DFT results

r2SCAN+U run on Ca2NiCoSi4O12 (C2), at 600 K finished: cutoff frequency for 50% of the phonon heat transport = 92 cm^-1, cutoff frequency for 90% of the phonon heat transport = 399 cm^-1